Computed values

r²SCAN on r²SCAN+rVV10 geometries gives a surface Ru atom (bonded to 2 H and 9 Ru, and to S of the adsorbate; 0.1 Å above the adsorbate-free surface's top heavy atom; one of 3 alike) beside reacted COS (turned into CHOS (with H from the slab, on Ru)) on H-covered Ru(0001) (θ = 1 ML, fcc sites) (coverage 0.99 per nm²) (remark: other products may be lower) a ground-state partial charge on Ru from Bader analysis of 0.20 e, a net Bader charge of the core-ionized ruthenium atom, core-hole charge included of -0.12 e and a range (max − min) of Ru 3d5/2 shifts over like atoms in the initial-state approximation of 0.11 eV.